O vacancy near the HfO₂/Ga-terminated GaAs(001) interface, 0.4 Å into the amorphous HfO2 from interface 2, the lower cation-terminated (001) face of GaAs against HfO2, at a site bonded to 2 Ga + 1 Hf, Fermi level at the VBM of GaAs, against O2 molecules / r2SCAN meta-GGA (remark: one site in one model; a lower structure may be missing; not checked against measurements) / formation energy (q = +2) 4.53 eV
Si3≡Si• dangling bond near the HfSiO₄/Si(001) interface, 0.6 Å into the Si from interface 1, the upper (001) face of Si against HfSiO4, total charge 0, reaction: Si-H → bare Si + H on a nearby anion / HSE06 + transition-state theory with a kT/h prefactor (remark: one path at one site in one model; this method missed its lab check) / log10 of the ZPE-corrected forward rate constant in s⁻¹ at 125 °C -10.5 / log10 of the ZPE-corrected forward rate constant in s⁻¹ at 400 °C -0.7
polar Pca2₁ phase of Hf₀.₅Zr₀.₅O₂ with 12.5 cat.% Ce, +2% biaxially strained (111) film, disorder represented by a single Hf₁₄Zr₁₄Ce₄O₆₄ SQS, concerted polarization flip along the tetragonal pathway / r2SCAN+rVV10 / average anion displacement relative to the cations 0.488 Å / average dynamical charge per anion along the switching path -1.93 e
zinc-blende GaAs (F-43m), interstitial Ti, charge +2, spin 1, about C3v symmetry, nucleus: As with 4 Ga at 2.38 to 2.47 Å, 5.05 Å from the atom with the most spin, mean of 3 alike / HSE06 hybrid DFT (remark: the isotropic part lacks core polarization; in a test radical the isotropic part was over 25% off the all-electron value) / smallest-magnitude principal value of the ⁷⁵As hyperfine tensor 10.6 MHz / principal HFCC A(⁷⁵As), intermediate in magnitude 11.2 MHz / ⁷⁵As hyperfine principal component A_zz (largest in magnitude) 11.4 MHz
CaTiO₃-based perovskite alloy with 1 Sr on the Ca sublattice and 1 Hf on the Ti sublattice per 8 formula units, single quasirandom configuration, fully relaxed at zero pressure / r2SCAN+rVV10 (remark: not checked against measurements; the perovskite cell's tilts and polarity may come from its cation order) / total energy minus the combined energy of 0.875 CaTiO₃ and 0.125 SrHfO₃, each in the perovskite structure 58.6 meV per formula unit
beta-Ga2O3 (C2/m), S on O's site next to a vacancy of Ga, on the Ga site with 4 O neighbours at a mean 1.84 Å and the O site with 3 Ga neighbours at a mean 1.91 Å, net spin 1 μB at charge -2 and 0 μB at charge -3 / DD-r2SCAN (remark: one charge is never the lowest (negative U); such barriers missed their lab check, and real ones can be far lower) / height of the crossing point above the initial-state minimum in the configuration coordinate diagram, electron capture at q = -2 0.17 eV / Marcus barrier for conduction-band electron capture by the -2 charge state 0.16 eV
Zn₃MgSe₄ (P4̄3m), interstitial tantalum atom, chemically ordered alloy / r2SCAN with HSE06 band edges (remark: a lower state may be missing) / ZPL for capture of a valence-band hole (initial charge state +1) 1.96 eV / lattice reorganization energy λ (h⁺ capture, initial q = +1) 0.67 eV / average phonon energy for hole capture in charge state +1 17 meV / lower bound on the HR factor for hole capture at charge +1 39.1 / classical energy barrier for hole capture by multiphonon emission at charge +1 0.62 eV / spectral width of the emission at T = 300 K (h⁺ capture, initial q = +1) 0.45 eV
product complex of the gas-phase protolysis Nb((CH3)3CN)(N(CH3)2)3 + CH3CH(CH3)OH → Nb(CH3CH(CH3)O)((CH3)3CN)(N(CH3)2)2 + HN(CH3)2, spin-zero state / ωB97X-D3(BJ) / distance between the Nb and N atoms whose bond is broken in the reaction 2.44 Å / MBO(Nb–N) for the bond broken during the reaction 0.30 / distance between the H and O atoms whose bond is broken in the reaction 2.60 Å / MBO(H–O) for the bond broken during the reaction 0.00 / Nb-O bond distance (bond that forms during the reaction) 1.98 Å / Nb-O Mayer bond order (bond formed by the reaction) 0.81
reaction HfHCpCl2* → HfHCl2* + (Cp)* on Hf/N-terminated HfN(100) / r2SCAN+rVV10//rev-vdW-DF2 (remark: this method puts whole depositions too far uphill) / ΔE_rxn (species adsorbed separately) 0.71 eV
(101)-oriented α-cristobalite SiO₂ with a single-silanol surface concentration of 4.9 × 10¹⁴ cm⁻², C atom (in a molecule with no bond to the surface; bonded to N and 3 C; one of 2 alike) of intact adsorbed Mo(NtBu)2(NMe2)2, coverage = 0.61/nm2 / r2SCAN on r2SCAN+rVV10 geometries / Bader atomic charge q(C) in the electronic ground state 0.42 e / q_Bader(C) with the core hole (hole charge included) -0.68 e / adsorbate Bader electron gain in the core-hole state (overstates charge transfer) 0.05 / full span of initial-state C 1s XPS shifts within the set of like atoms (highest − lowest) 0.32 eV
elemental ruthenium (Ru) (P6₃/mmc), interstitial sulfur (Sᵢ) diffusion / PBEsol on rescaled r2SCAN geometries (remark: not checked against measurements; the small cell strains the interstitial, raising its energy; the small cell strains the saddle, raising its energy) / migration energy E_m within the (001) plane excluding ZPE 0.97 eV / diffusion barrier in the (001) plane with r2SCAN zero-point correction 0.96 eV
step 1,3-cyclohexadiene* → cyclo[CH₂CHCHCHCHCH]* + H* on Mo(110) bearing a precoverage of 3.6 N(CH₃)₂ per nm², 1.12 nm² cell, chd: 1,3-cyclohexadiene / harmonic transition-state theory on r2SCAN+rVV10//rev-vdW-DF2 (remark: the same calculation in rev-vdW-DF2 missed its lab check on clean surfaces' barriers; the layer rearranges into a higher form than its reference, and a lower one may exist; any barrier to entering the layer is left out; may be too fast, as any rise to the separated fragments isn't counted) / log10 of the reactive sticking probability at 300 °C, assuming no blocking by the layer 0.0
monoclinic HfO2 (P21/c), Ti on Hf's site next to a vacancy of O, on the O site with 3 Hf neighbours at a mean 2.08 Å, net spin 0 μB at charge +2 and 1 μB at charge +1 / HSE06 hybrid DFT (remark: such barriers missed their lab check, and real ones can be far lower) / height of the crossing point above the initial-state minimum in the configuration coordinate diagram, electron capture at q = +2 0.67 eV / Marcus barrier for conduction-band electron capture by the +2 charge state 0.61 eV
aniline adsorbed on bare Ge(111), with adatoms and rest atoms (2×2), coverage 0.60 per nm², intact / HSE06-D3//r2SCAN+rVV10 (remark: the same calculation in r2SCAN+rVV10 missed its lab check; a bond of the surface opens) / adsorbate binding energy E_b (more negative = stronger binding) -1.09 eV
thermal ALD of Ti5Si3 on Si/Ti-terminated Ti5Si3(0001) from Ti(N(CH3)2)2Cl2, then SiH2Cl2, doses: 10 Pa for 2 s then 100 Pa for 10 s, with 5 s purges / a mean-field microkinetic model on RPBE//rev-vdW-DF2 (worse than guessing on published processes) (remark: this model missed its lab check; growth from the precursor alone may be false; the model has no sink for the precursor's carbon, so any that stays limits growth; some by-products' volatility is assumed; etching; that may be false, as this functional puts deposition too far uphill; the amount may depend on the film's assumed reach; the precursor alone deposits more if its residues can form a compound) / net growth per cycle of silicon at a deposition temperature of 400 °C -5.6 atoms/nm² / net growth per cycle of titanium at a deposition temperature of 400 °C -9.4 atoms/nm²
amorphous indium gallium zinc oxide with an atomic ratio of In:Ga:Zn = 1:3:2, Ga atom (bonded to 4 O; 2.30 Å from the defect) at an O vacancy with one H 3.9 Å away (charge -1; as H on metal; the missing O was bonded to 2 Ga and 1 Zn; the metals nearest to the vacant site are Zn at 1.2 Å, Ga at 1.8 Å, Ga at 2.2 Å, Zn at 3.1 Å and Zn at 3.6 Å) / HSE06 on r2SCAN geometries (remark: such values missed their lab check; a learned potential made the glass; metals trap two of the electrons, and in HSE06 such forms are almost never as stable as charge +1; includes a lasting rearrangement of the glass) / C_Q(⁷¹Ga) 14.5 MHz
wurtzite aluminium nitride, germanium-zirconium pair (Ge_Al–Zr_Al), charge +1, spin 1/2, about Cs symmetry, nucleus: Al with 4 N at 1.85 to 1.90 Å, 3.2 Å from the atom with the most spin, mean of 2 alike / DD-PBE0 on HSE06 geometries (remark: this charge is never the stable one) / spin-up minus spin-down electron count in the atom's Voronoi cell 0.005 electrons
the aqueous cleavage of the Si-O bond of Si(OH)3-OH by acid hydrolysis with H3O⁺, 4 further explicit waters, etchant at 1 mol/L, an alternative to the lowest path found, associative path / DLPNO-CCSD(T)/CBS//B3LYP-D4 plus ωB97M-V/SMD solvation (remark: this method missed its lab check; probably too high, as the hydronium must stay beside the bond) / Δ‡G at 25 °C (greatest increase from the reactants or any preceding local minimum) 80.0 kJ/mol
gas-phase ligand exchange Ir(cod)Cp + Al(CH3)3 → Ir(CH3)(cod) + Al(CH3)2Cp, cod: 1,5-cyclooctadiene / ωB97M-V//ωB97X-D3(BJ) / transmission coefficient κ (Eckart tunneling, highest TS, 100 °C) 1 / transmission coefficient κ (Eckart tunneling, highest TS, 200 °C) 1 / transmission coefficient κ (Eckart tunneling, highest TS, 300 °C) 1 / transmission coefficient κ (Eckart tunneling, highest TS, 400 °C) 1
AlN (P63mc) with S on 6.25% of the N sites (3.0×10²¹ cm⁻³), periodic array of neutral dopants, at the undoped r2SCAN lattice, no spin-orbit coupling / TASK on r2SCAN geometries (remark: not checked against measurements; one dopant per cell can't show mixed charge states) / host-band free-carrier density normalised to the dopant density 0.00
V_O defect in the interface region of HfO₂ on GaN(0001), Ga-face (0001) GaN/a-HfO₂ interface 1, site 0.8 Å into the HfO₂, bonded to 1 Ga + 2 Hf / r2SCAN meta-GGA (remark: one site in one model; a metastable level in HSE06; includes a wider rearrangement of the stack; not converged with the cell's size; the same calculation in HSE06 missed its lab check) / (+1/0) charge transition level above the VBM of GaN 1.48 eV
a free-standing (111) film of 6 cation layers cut from polar orthorhombic (Pca21) Hf0.5Zr0.5O2, polar axis c, Hf and Zr in alternate planes, 1×2 cell, with 2 × (OH⁻ added on the positive face and H⁺ added on the negative face), doped with 2 La for Hf and 1 O vacancy per 91 Å² cell, dopants in the outermost cation layer at the polarization's positive face / r2SCAN+rVV10 (remark: not checked against measurements; includes a lasting rearrangement of the host; sensitive to the arrangement of H; the k-mesh can miss a band edge) / ionization energy at the positive polar face 6.48 eV / ionisation energy at the polarisation's negative face 6.28 eV / depth of the conduction band minimum below the vacuum level of the positive polar face 2.09 eV / electron affinity E_vac − E_C on the side with negative bound polarization charge 1.88 eV / calculated bandgap (counting any surface states) 4.4 eV
α-Al2O3 (R-3c), Ta on Al's site, charge 0, spin 1, about C3 symmetry, nucleus: Al with 6 O at 1.84 to 1.98 Å, 3.57 Å from the atom with the most spin, mean of 3 alike / PBEsol on HSE06 geometries (remark: the sign means little, as η is near 1) / quadrupole coupling constant C_Q(²⁷Al) 2.26 MHz
reaction Co(tmeda)Cl2* + Si(CH3)3* → Co(tmeda)Cl* + SiCl(CH3)3* on Co(0001), tmeda: tetramethylethylenediamine / RPBE//rev-vdW-DF2 (remark: a bond is so stretched that an adsorbate may be little more than its pieces; the barrier may be far too high, as the path may not begin at the reactant's lowest pose; the path may not begin at the reactant's pose; only an estimate, as no saddle converged) / reaction barrier referenced to the separately adsorbed reactants 1.84 eV
Au(111) surface, no adsorbates or surface termination groups, reaction SiH2Cl2 → SiH2Cl* + Cl* (dissociative adsorption), surface cell area 1.16 nm² / transition-state theory on rev-vdW-DF2//r2SCAN+rVV10 (remark: r2SCAN+rVV10 missed its lab check on barriers; a lower path may exist) / log10 k (s⁻¹) for barrier crossing from the adsorbed state, 300 °C 1.8 / log10 k (s⁻¹) for barrier crossing from the adsorbed state, 400 °C 3.3
reaction AlH(CH3)2* → Al(CH3)2* + H* on Al-terminated θ-CuAl2(001) precovered with 2.2 dmap per nm², 1.83 nm² cell, dmap: 1-dimethylamino-2-propoxide / r2SCAN+rVV10//rev-vdW-DF2 (remark: this method puts whole depositions too far uphill; the layer rearranges into a higher form than its reference, and a lower one may exist; the surface itself rearranges) / ΔE_rxn (species adsorbed separately) 0.17 eV
amorphous In-Ga-O with In:Ga = 2:1, Ga atom (bonded to 4 O; 3.99 Å from the defect) at an O vacancy (charge 0; the missing O was bonded to 1 In and 2 Ga; nearest metals Ga at 1.5 Å, In at 2.1 Å, Ga at 2.1 Å, In at 3.0 Å and In at 3.5 Å) / LAK on r2SCAN geometries (remark: such values missed their lab check; a learned potential made the glass) / C_Q(⁷¹Ga) 23.0 MHz
hydroxylated w-ZnO(0001) with a bridging OH coverage of 5.6 nm⁻², surface Zn atom (bonded to 3 O; 1.5 Å below the adsorbate-free surface's top heavy atom) beside reacted AlMe3 (split into C2H6Al (on O) and CH3 (on Zn)), coverage = 0.92/nm2 / r2SCAN ΔSCF on r2SCAN+rVV10 geometries (remark: its lab check passed, but had no case like this; the slab has an unscreened polarization field; other products may be lower) / final-state component of the Zn 2p3/2 CLS (referenced to the substrate line) 0.05 eV
Hf₂Si₂O₅N₂ with an amorphous structure, reaction Si-N + HCl → Si-Cl + H-N of one molecule with one Si-N bond, at one 1.78 Å bond picked for a low product and as typical, with the attacked Si bonded to 3 O and 1 N, and the leaving N to 3 Si at angles of 116° and 120° to the bond / r2SCAN on r2SCAN+rVV10 geometries (remark: the same calculation in r2SCAN+rVV10 missed its lab check on reaction energies; a learned potential made the glass; the search is unsure in glasses with a metal; the molecule falls apart with no barrier) / reaction energy relative to the gas-phase molecule and the pristine glass (negative = exothermic) -0.83 eV
Al(C2H5)2(EtCp) adsorbed on Al/Ru-terminated RuAl(110) / rev-vdW-DF2 (remark: this method missed its lab check on binding energies; an adsorbate's ring lies on the surface, and has nearly left its metal) / harmonic-oscillator adsorption free energy at 10 Pa, 200 °C -1.69 eV / harmonic-oscillator adsorption free energy at 10 Pa, 300 °C -1.33 eV / harmonic-oscillator adsorption free energy at 10 Pa, 400 °C -0.97 eV
Al(CH3)3 adsorbed on Al/Rh-terminated RhAl(110) precovered with 3.0 PF3 per nm², 1.01 nm² cell / rev-vdW-DF2 (remark: a bond is so stretched that an adsorbate may be little more than its pieces; an adsorbed state may be short-lived) / nearest surface Rh distance from adsorbate Al 2.56 Å / shortest aluminum-aluminum bond from adsorbate to surface 3.01 Å / nearest surface Rh distance from adsorbate C 2.21 Å / maximum Al–C bond distance in the adsorbate 1.99 Å
amorphous indium gallium zinc oxide with an atomic ratio of In:Ga:Zn = 2:3:1, O atom (of a hydroxyl; neighbours Ga at 1.89 Å (which has 4 O), Ga at 1.92 Å (5 O); H at 0.972 Å; 0.97 Å from the defect) at interstitial H (charge -1; as a hydroxyl; nearest metals Ga at 2.6 Å, Ga at 2.6 Å, Ga at 2.8 Å, Ga at 3.4 Å and Zn at 3.4 Å) / LAK ΔSCF on r2SCAN geometries (remark: a learned potential made the glass; it may ionize in a larger cell; metals trap two of the electrons, and in HSE06 such forms are almost never as stable as charge +1; without the cell's charged background, about 0.2 eV higher per unit of positive charge) / oxygen 1s core-level binding energy minus its mean value in the film without defects 2.38 eV